Calculated properties

CuSeO4 (P-1) by r²SCAN+U+rVV10 => compression modulus 52 GPa
Pt7OsRu8VSc15 (Cm), (1 1 0)-oriented surface by DFT (r2SCAN) => surface energy σ 2.0 J/m²
TiPt2Zn (P4/mmm), (101) surface by DFT (r2SCAN) => surface energy σ 1.5 J/m²
Ce2O2S (P-3m1) by r²SCAN+rVV10 (remark: the magnetic order is undecided) => net magnetization 0.0 μB per atom